r2SCAN+rVV10 predicts that La<sub>3</sub>GaBr<sub>3</sub> (space group Pm-3m, no. 221) has a formation energy of -1.61 eV per atom. r2SCAN meta-GGA predicts that GaHf<sub>27</sub>Zr<sub>26</sub>N<sub>54</sub> (space group P-1, no. 2) has a magnetic moment of 0.00 μB per atom. r2SCAN+U+rVV10 gives GdV2O4 (space group Fddd) a magnetic moment of 0.00 μB per atom. r2SCAN+U+rVV10 gives Ti<sub>8</sub>O<sub>13</sub> (space group R-3, no. 148) a formation energy of -3.17 eV per atom. r2SCAN+rVV10 predicts that a neutral Te vacancy in Cu<sub>3</sub>InTe<sub>4</sub> (space group P-4m2, no. 115) has a change of the net moment by a vacancy of 0.00 μB. r2SCAN meta-GGA predicts that Sn<sub>7</sub>Ge<sub>16</sub>MoO<sub>48</sub> (space group P1, no. 1) has a theoretical band gap of 0.82 eV. r2SCAN+rVV10 predicts that Ti<sub>5</sub>TaN<sub>6</sub> (space group C2/m, no. 12) has a density of 7.24 g/cm³, an energy above competing phases of 38 meV/atom, a cohesive energy of 7.02 eV/atom and a states at Fermi level of 0.42 per eV per atom. r2SCANh gives ordered MgSn<sub>0.5</sub>Ge<sub>0.5</sub>P<sub>2</sub> (space group I-4, no. 82) a formation energy of -0.41 eV per atom. r2SCAN meta-GGA gives a (11-26)-oriented surface of BaGdO<sub>2</sub> (space group R-3m, no. 166) a work function of 2.44 eV. r2SCAN+rVV10 predicts that CrSeCl (space group Pmmn) has a barrier to sliding of 6.32 meV/Å². HSEsol predicts that Sr<sub>2</sub>HfS<sub>4</sub> (space group Pbam, no. 55) (remark: without LO-TO splitting) has a highest zone-center phonon of 342 cm⁻¹. G0W0 with the Wannier-Mott model (from r2SCAN) gives Ca<sub>3</sub>BN<sub>3</sub> (space group P4/mmm, no. 123) (remark: with the binding by the Wannier-Mott model) a theoretical optical gap by G0W0 and the Bethe-Salpeter equation of 1.58 eV. r2SCAN meta-GGA gives Th<sub>3</sub>P<sub>2</sub>Te (space group P6<sub>3</sub>/mmc, no. 194) a volume of 27.4 Å³ per atom. r2SCAN meta-GGA predicts that K<sub>2</sub>BaTa<sub>2</sub>O<sub>7</sub> (space group I4/mmm, no. 139) has a volume of 14.7 Å³ per atom. HSE06 hybrid DFT gives ScNbO<sub>4</sub> (space group C2/m, no. 12) a volume of 13.6 Å³ per atom. HSE06 hybrid DFT gives Ca<sub>2</sub>BiVO<sub>6</sub> (space group Cmc2<sub>1</sub>, no. 36) a theoretical band gap of 4.11 eV. r2SCAN meta-GGA gives a (01-15)-oriented surface of Ti<sub>5</sub>Si<sub>2</sub>C<sub>3</sub> MAX phase a surface energy of 2.25 J/m². r2SCAN meta-GGA gives a dilute Al dopant in GaZr<sub>4</sub>N<sub>3</sub> (space group P6<sub>3</sub>/mmc, no. 194) a heat of solution of Al of -0.59 eV, a heat of solution of Al at saturation of 0.03 eV and a change of volume by one atom of Al of 1.2 Å³. r2SCAN meta-GGA gives Ni<sub>3</sub>Si<sub>4</sub> (space group Pnma, no. 62) a volume of 12.4 Å³ per atom. HSE06 with spin-orbit coupling where it matters, averaged at 300 K, over all directions gives HgCd2Se2S (space group Cmc21) a mean hole mass in HSE06 of 0.86 mₑ. the study of a defect (r2SCAN, against HSE06's band edges, with one trapped carrier's self-interaction removed) gives a Be atom occupying an In lattice site in ordered In<sub>0.5</sub>Al<sub>0.5</sub>N (space group Pna2<sub>1</sub>, no. 33) a defect's formation energy in mid-gap, under the growth that favours it of 2.52 eV and a defect's formation energy in mid-gap on its cheapest site, under the growth that favours it of 2.52 eV. r2SCAN meta-GGA predicts that a H interstitial defect in Dy<sub>4</sub>Pd<sub>3</sub>AgBi<sub>4</sub> (space group P-43m, no. 215) (remark: 4f moments left out) has a binding energy of one added H atom of -0.02 eV, a volume that one added H atom takes up of 2.2 Å³ and a change of the cell's net moment with one H atom added of 0.00 μB. the study of adsorption in HSE06 (starting from r2SCAN's structures) predicts that the (010) surface of Y2Ni2Bi (space group Cmmm) has an adsorption energy of OH by HSE06 of -1.37 eV, an adsorption energy of Cl by HSE06 of -1.79 eV and an adsorption energy of Cl less that of OH by HSE06 of -0.419 eV. r2SCAN meta-GGA gives α-LaB<sub>3</sub>O<sub>6</sub> a bulk modulus of 128 GPa. r2SCAN+rVV10, against HSE06's band edges predicts that As on Se's site in Na3SbSe3 (space group P213) has a defect's deepest level, from the nearer band edge of 1.15 eV, a defect's donor level, below the conduction-band bottom of 1.88 eV and a dopant acceptor level above the valence-band top of 1.15 eV. r2SCAN+rVV10 predicts that a neutral Ga vacancy in beta-Ga2Se3 (space group Cc) has a change of the net moment by a vacancy of 0.88 μB. B3LYP predicts that Ga32O47S (space group C2) has a magnetic moment of 0.00 μB per atom. the study of adsorption in HSE06+D4 (starting from r2SCAN's structures) predicts that the (0001) surface of klockmannite CuSe (space group P63/mmc) has an adsorption energy of H by HSE06+D4 of 0.55 eV. HSEsol predicts that Be<sub>8</sub>Si<sub>9</sub>Sb<sub>15</sub> (space group C2, no. 5) (without spin polarization) has a density of 4.77 g/cm³. HSE06 hybrid DFT gives GaSiO<sub>3</sub> (space group I4<sub>1</sub>/a, no. 88) a theoretical least direct gap of 4.42 eV and a theoretical band gap with spin-orbit coupling of 4.39 eV. r2SCAN+rVV10 predicts that Hg3Se2S (space group Imm2) has a formation energy of -0.22 eV per atom. r2SCAN meta-GGA gives a (210)-oriented surface of Rh<sub>2</sub>Si (space group Pnma, no. 62) a surface energy of 1.95 J/m².